Calculated properties

[r2SCAN+rVV10] RbPbBr3 (rubidium lead tribromide) (No. 63): field gradient Vzz (Rb) = 0.26 ×10²¹ V/m², field gradient's asymmetry (Rb) = 0.16, quadrupole coupling size (Rb) = 0.852 MHz, highest NQR line (Rb) = 0.428 MHz, field gradient Vzz (Pb) = 3.97 ×10²¹ V/m², field gradient's asymmetry (Pb) = 0.94